Simulation summary

Within DFT (PBEsol), zinc blende Al0.67Sc0.33N with Be on 12.5% of the cation sites and compensating vacancies on 4.17% of the N sites (stress-free, one quasi-random Al26Sc16Be6N46 cell) (remark: not checked against measurements) is found to have an energy relative to the wurtzite phase of 94.4 meV per formula unit.